{"formula": "VPd5", "sg": "#65", "xc": "r2SCAN", "G-modulus [GPa]": 65, "Young's modulus (Y) [GPa]": 175}
{"formula": "SrBr2", "sg": "Pbca", "xc": "r2SCAN", "G-modulus [GPa]": 11, "Young's modulus (Y) [GPa]": 29}
{"formula": "clinopyroxene MgGeO3", "sg": "#15", "xc": "r2SCAN", "G-modulus [GPa]": 74, "Young's modulus (Y) [GPa]": 186}
{"formula": "LiZnSb", "sg": "#216", "xc": "r2SCAN+rVV10", "G-modulus [GPa]": 37, "Young's modulus (Y) [GPa]": 90}
{"formula": "FeRhGa2", "sg": "#139", "xc": "r2SCAN", "G-modulus [GPa]": 60, "Young's modulus (Y) [GPa]": 161}
{"formula": "Mn2ZrO6", "sg": "P42/mnm", "xc": "r2SCAN", "G-modulus [GPa]": 110, "Young's modulus (Y) [GPa]": 284}
{"formula": "MnGa", "sg": "#4", "xc": "r2SCAN", "G-modulus [GPa]": 29, "Young's modulus (Y) [GPa]": 77}
{"formula": "Nb2Fe", "sg": "#74", "xc": "r2SCAN", "G-modulus [GPa]": 53, "Young's modulus (Y) [GPa]": 143}
{"formula": "Y2MnCoSi2", "sg": "P21/m", "xc": "r2SCAN", "G-modulus [GPa]": 63, "Young's modulus (Y) [GPa]": 154}
{"formula": "K2BaTe2", "sg": "#129", "xc": "r2SCAN+rVV10", "G-modulus [GPa]": 12, "Young's modulus (Y) [GPa]": 31}
{"formula": "V3Ni6ZnGa2", "sg": "#164", "xc": "r2SCAN", "G-modulus [GPa]": 52, "Young's modulus (Y) [GPa]": 142}
{"formula": "Y2HfH7", "sg": "#164", "xc": "r2SCAN", "G-modulus [GPa]": 49, "Young's modulus (Y) [GPa]": 128}